DFT results

NbZr₅N₅ [C2/m, monoclinic]; PET-OMAD-S (machine-learned potential); ΔHf: -1.70 eV/atom
RhAg3Cu4 [I4/mmm]; DFT-r2SCAN; ΔHf: 0.10 eV/atom
Sr₆AgPt [P3̄, trigonal]; DFT-PBEsol; ΔHf: -0.29 eV/atom
Zn₃CdIr₄Rh₄Al₄ [P4̄3m, cubic]; SOGGA; ΔHf: -0.58 eV/atom
Mg₂ZrTiO₆ [P4/mmm, tetragonal]; DFT-r2SCAN; ΔHf: -2.75 eV/atom
Sc₄Co₂PdZn [R3̄m, rhombohedral], spins ferromagnetic; vdW-DF2 (remark: doubtful: it includes the strain energy of another functional's geometry); ΔHf: -0.48 eV/atom
CaPdAgSn₂ [C2, monoclinic]; MS-PBEl (remark: doubtful: it includes the strain energy of another functional's geometry); ΔHf: -0.54 eV/atom
Be₂Zn₃Se₃Te₂ [R3m, rhombohedral]; TM (remark: doubtful: it includes the strain energy of another functional's geometry); ΔHf: -0.49 eV/atom
NbW2S6 [Cm]; vdW-DF (remark: doubtful: it includes the strain energy of another functional's geometry); ΔHf: -1.02 eV/atom
CoPd₃Ge₂Si₂ [P4mm, tetragonal]; DFT-PBEsol; ΔHf: -0.46 eV/atom
LaMgAl₄ [F4̄3m, cubic]; MACE-MPA-0 (machine-learned potential); ΔHf: -0.21 eV/atom
Pd₃Se₄ [Fd3̄m, cubic]; DFT-r2SCAN; ΔHf: -0.33 eV/atom
RbKNaSb [P6̄m2, hexagonal]; PET-MAD-S 1.6+D3(BJ) (machine-learned potential); ΔHf: -0.59 eV/atom
Rh2Pt3 [R-3m]; TM; ΔHf: -0.01 eV/atom
NiCo₆Al [P4/mmm, tetragonal]; DFT-HSE06; ΔHf: -0.28 eV/atom
PbZn5S5Se [P3m1]; DFT-PBEsol; ΔHf: -0.67 eV/atom
TeAsBr [P3m1, trigonal]; DFT (LDA) (remark: doubtful: it includes the strain energy of another functional's geometry); ΔHf: -0.38 eV/atom
Au₅Zn₄Ge [P4/mmm, tetragonal]; rev-vdW-DF2 (remark: doubtful: it includes the strain energy of another functional's geometry); ΔHf: -0.13 eV/atom
SbB₄P₅ [R3m, rhombohedral]; PET-MAD-S 1.6 (machine-learned potential); ΔHf: -0.24 eV/atom
Hf₃ScGe₄Sb₄ [P1̄, triclinic]; SOGGA (remark: doubtful: it includes the strain energy of another functional's geometry); ΔHf: -0.61 eV/atom
NbWMoTe₆ [P3m1, trigonal]; r2SCAN+SOC (remark: doubtful: it includes the strain energy of another functional's geometry); ΔHf: -0.28 eV/atom
SrInAs [P6̄m2, hexagonal]; DFT-PBEsol; ΔHf: -0.58 eV/atom
Ru₇Ni₃ [C2/m, monoclinic]; DFT-r2SCAN (remark: doubtful: it includes the strain energy of another functional's geometry); ΔHf: 0.18 eV/atom
Ag₂CuPS₄ [I4̄2m, tetragonal]; DFT-r2SCAN; ΔHf: -0.27 eV/atom